Simulation summary

Formula & Case & Method & Remark & Result \\
\hline
amorphous InGaZnO4 (cooled at 270 K/ps) & Ga atom (bonded to 4 O at 1.80 to 1.91 Å), defect-free, quenched sample 4 & r2SCAN & such values missed their lab check; a learned potential made the glass & quadrupole coupling C_Q of ⁷¹Ga 21.4 MHz; field-gradient asymmetry η 0.60 \\
non-crystalline Ga2O3 & Ga atom (bonded to 4 O; 3.64 Å from the defect) at an O vacancy holding two H (charge 0; as two H on metals; the missing O was bonded to 4 Ga; nearest metals Ga at 1.8 Å, Ga at 2.1 Å, Ga at 2.2 Å, Ga at 2.3 Å and Ga at 3.2 Å) & LAK on r2SCAN geometries & such values missed their lab check; a learned potential made the glass & quadrupole coupling C_Q of ⁷¹Ga -18.4 MHz \\
a-Ga-Zn-O (cation ratio Ga:Zn = 5:1) & Ga atom (with a share of the trapped electrons; neighbours O at 1.90, 1.92 and 1.99 Å; nearest metal Ga at 2.48 Å; 3.2 Å from the defect) at interstitial H (charge -1; as a hydroxyl; nearest metals Ga at 2.6 Å, Zn at 2.7 Å, Ga at 3.1 Å, Ga at 3.2 Å and Ga at 3.3 Å) & HSE06 on r2SCAN geometries & such values missed their lab check; a learned potential made the glass; metals trap two of the electrons, and in HSE06 such forms are almost never as stable as charge +1; includes a lasting rearrangement of the glass & quadrupole coupling C_Q of ⁷¹Ga -33.8 MHz; field-gradient asymmetry η 0.50 \\